Calculated properties

Within ωB97M-V//PBE0-D3(BJ), the gas-phase reaction Ir(mmp)3 → Ir(mmp)2 + mmp (mmp: 1-methoxy-2-methyl-2-propoxo) (remark: not checked against measurements) is found to have a reaction enthalpy for bond cleavage at 298 K of 243.1 kJ mol⁻¹, a Gibbs energy change on reaction at 298 K and 1 bar of 172 kJ mol⁻¹, a Gibbs energy change on reaction at 500 K and 1 bar of 123 kJ mol⁻¹ and a Gibbs energy change on reaction at 700 K and 1 bar of 75 kJ mol⁻¹. Within PBEsol ΔSCF on r²SCAN+rVV10 geometries, a C atom (bonded to 2 F and 2 C; one of 4 alike) of intact adsorbed octafluorocyclobutane on hydroxylated m-HfO2(-111) with terminal and bridging OH coverages of 2.3 and 2.3 nm⁻² (adsorbate coverage of 0.76 per nm²) (remark: not checked against measurements) is found to have a core-level C 1s binding-energy shift (relative to C bonded to 2 F and 2 C in gaseous C4F8) of -0.54 eV. Within RPBE//r²SCAN+rVV10, the reaction In* + 3 Hacac(g) → In vacancy holding 3 H + In(acac)3(g) at a top In atom (originally bonded to 5 O) on adsorbate-free In2O3(111) (bixbyite) (periodic surface cell, 1.78 nm² in area) (remark: r2SCAN+rVV10 missed its lab check on which materials etch) is found to have an overall energy of reaction per atom etched of -0.50 eV. WH adsorbed on the W (110) facet was studied in r²SCAN+rVV10//rev-vdW-DF2 (remark: the same calculation in rev-vdW-DF2 missed its lab check), where its ΔE_form with W(s) and H2(g) as reference states equals 0.83 eV.